formula; space group; system; method; remark; result
Pb2ScVO6; Amm2; -; RPBE; -; harmonic mean of the directional hole effective masses 0.692 m_0
Cs₂SiCl₂F₄; I4/mmm; +1% equibiaxial strain in (110); r²SCAN; -; "harmonic mean of the directional hole effective masses 2.288 m_0; E(ε) − E(0) -0.020 meV per atom; mean in-plane stress σ∥ (positive = tensile) 0.195 GPa"
GePb₂O₆; C2; -; PBE; doubtful; harmonic mean of the directional hole effective masses 2.243 m_0
smithsonite (zinc(II) carbonate); R-3c; +0.5% equibiaxial strain in (0001); PBEsol; -; "harmonic mean of the directional hole effective masses 1.659 m_0; E(ε) − E(0) 0.340 meV per atom; mean in-plane stress σ∥ (positive = tensile) 1.424 GPa"
GeZrO4; P-4m2; -; r²SCAN; doubtful; harmonic mean of the directional hole effective masses 1.532 m_0
Sr₂ScNbO₆; P4/mmm; -; LDA; -; harmonic mean of the directional hole effective masses 1.492 m_0
Li₄PCl; R-3m; +2% equibiaxial strain in (0001), other strain components zero; PBEsol; doubtful; harmonic mean of the directional hole effective masses 0.474 m_0
SiGe; C2/m; +1.5% biaxial strain in the (100) plane, other dimensions held; PBEsol; -; harmonic mean of the directional hole effective masses 0.106 m_0
MgCd4ZnS6; P3m1; -; PBEsol; -; "harmonic mean of the directional hole effective masses 0.438 m_0; G_VRH 18.58 GPa; Hill-averaged Young's modulus 50.72 GPa; single-crystal elastic constant C11 86.66 GPa; single-crystal elastic constant C12 51.41 GPa"
LaYAl₂O₆; I-42m; -3.6% axial strain in the [100] direction; PBE; -; harmonic mean of the directional hole effective masses 0.962 m_0
AuSbSSe; R3m; at 1 gigapascals; PBE+D3; -; harmonic mean of the directional hole effective masses 0.507 m_0
zuktamrurite (iron diphosphide); -; +1.5% equibiaxial strain in (001); LDA; doubtful: the gap is so narrow that the bands may be inverted; harmonic mean of the directional hole effective masses 3.453 m_0
scheelite-type hafnium germanate; -; +6.75% shear, axes [100] and [001]; PBEsol; doubtful; harmonic mean of the directional hole effective masses 1.201 m_0
indium trifluoride; Pm-3m; fixed ScF₃ cell; LDA; doubtful; harmonic mean of the directional hole effective masses 0.832 m_0
W4Se5Te3; Cm; -; r2SCAN+rVV10; doubtful; harmonic mean of the directional hole effective masses 0.996 m_0
CdAlInTe₄; I-4; -; PBE; -; harmonic mean of the directional hole effective masses 0.270 m_0